Computed values

Compound, Symmetry, System, Theory, Remark, Result
InGaZnO4, -, "O primary knock-on atom (PKA), layered, Ga/Zn-ordered, axes b < a < c, PKA bonded to 1 Ga and 3 In, 182-atom supercell, 0 K, recoil ~3° off [001], 56° from the closest bond direction, impact parameter 1.7 Å to the O atom 4.5 Å ahead, single trajectory, recoil energy 15.7 eV", r²SCAN molecular dynamics, "may be off, as a trajectory didn't conserve energy well", kinetic energy of the struck atom (at 27.37 fs) 2.98 eV; kinetic energy of the struck atom (at 43.29 fs) 0.70 eV; kinetic energy of the struck atom (at 63.42 fs) 0.14 eV; kinetic energy of the struck atom (at 94.01 fs) 0.02 eV; kinetic energy of the struck atom (at 139.01 fs) 0.04 eV; kinetic energy of the struck atom (at 210.26 fs) 0.00 eV
ordered In0.5Ga0.5As, -, "As primary knock-on atom (PKA), CuAu-ordered zinc-blende lattice, recoiling atom coordinated by 2 Ga and 2 In, 144-atom supercell at 0 K, launched along [1 -0.47 -0.69] (56° from the nearest bonded neighbour), 1.2 Å impact parameter on the In atom 4.8 Å ahead, one trajectory, recoil energy 13.1 eV", r²SCAN molecular dynamics, -, kinetic energy of the struck atom (at 61.86 fs) 4.31 eV; kinetic energy of the struck atom (at 89.78 fs) 2.22 eV; kinetic energy of the struck atom (at 136.16 fs) 0.83 eV; kinetic energy of the struck atom (at 203.66 fs) 0.88 eV; kinetic energy of the struck atom (at 300.84 fs) 0.07 eV; kinetic energy of the struck atom (at 450.84 fs) 0.14 eV
WSe2, -, "Se primary knock-on atom (PKA), polytype 2H, knock-on atom with 3 bonds to W, 150-atom box at 0 K, r2SCAN+rVV10 cell parameters, knock-on direction roughly 3° from [000-1] and 128° away from heading toward a bonded neighbor, W atom 4.9 Å ahead lying 0.2 Å off the launch axis, initial kinetic energy 46.9 eV, one simulation", r²SCAN molecular dynamics, -, kinetic energy of the struck atom (at 6.35 fs) 44.89 eV; kinetic energy of the struck atom (at 8.5 fs) 43.86 eV; kinetic energy of the struck atom (at 12.89 fs) 41.62 eV; kinetic energy of the struck atom (at 18.56 fs) 38.17 eV; kinetic energy of the struck atom (at 27.06 fs) 29.96 eV; kinetic energy of the struck atom (at 40.88 fs) 0.74 eV
cubic GaSb, "F-43m, No. 216", "Ga primary knock-on atom (PKA), struck atom bonded to 4 Sb, 8.29 eV transferred, single event, 144 atoms per cell, 0 K, initial momentum ~3° off [110] and 38° off the direction to a bonded atom, Ga lying 4.3 Å downrange at a lateral offset of 0.2 Å", r²SCAN molecular dynamics, -, kinetic energy of the struck atom (at 60.65 fs) 3.23 eV; kinetic energy of the struck atom (at 89.26 fs) 2.16 eV; kinetic energy of the struck atom (at 128.85 fs) 0.58 eV; kinetic energy of the struck atom (at 196.35 fs) 0.14 eV; kinetic energy of the struck atom (at 293.85 fs) 0.19 eV; kinetic energy of the struck atom (at 436.35 fs) 0.03 eV
hexagonal SiC, "P63mc, No. 186", "C primary knock-on atom (PKA), single 22.6 eV recoil event, 4H structure, one of the nonequivalent lattice sites, 4-fold coordinated by Si, 192-atom simulation cell, T = 0 K, initial velocity ~3° from directly away from a bonded atom, at 68° to a nearest-neighbor direction and 112° to the c-axis, aimed 1.6 Å wide of the Si atom 3.2 Å ahead", r²SCAN molecular dynamics, -, kinetic energy of the struck atom (at 270.06 fs) 0.08 eV
cubic AlAs, "F-43m, No. 216", "As primary knock-on atom (PKA), 17.2 eV transferred to an atom coordinated to 4 Al, single event, 144 atoms per cell, 0 K, initial momentum along [0.75 0.4 1], 54° off the direction to a bonded atom, As lying 3.8 Å downrange at a lateral offset of 1.4 Å", r²SCAN molecular dynamics, -, kinetic energy of the struck atom (at 60.27 fs) 3.94 eV; kinetic energy of the struck atom (at 92.13 fs) 2.12 eV; kinetic energy of the struck atom (at 134.41 fs) 1.11 eV; kinetic energy of the struck atom (at 201.93 fs) 1.04 eV; kinetic energy of the struck atom (at 304.2 fs) 0.12 eV; kinetic energy of the struck atom (at 450.29 fs) 0.05 eV
Sb2Te3, -, "Te primary knock-on atom (PKA), tetradymite-type host, struck atom bonded to 6 Sb, 140-atom supercell, 0 K, lattice from r2SCAN+rVV10, kick about 3° from [11-20], 45° from a neighbour bond, straight-line path 0.2 Å from the Te atom 4.3 Å ahead, one MD trajectory after a 22.6 eV recoil", r²SCAN molecular dynamics, -, kinetic energy of the struck atom (at 78.05 fs) 0.09 eV; kinetic energy of the struck atom (at 116.8 fs) 0.07 eV; kinetic energy of the struck atom (at 177.56 fs) 0.07 eV; kinetic energy of the struck atom (at 267.11 fs) 0.31 eV; kinetic energy of the struck atom (at 394.61 fs) 0.21 eV; kinetic energy of the struck atom (at 589.61 fs) 0.24 eV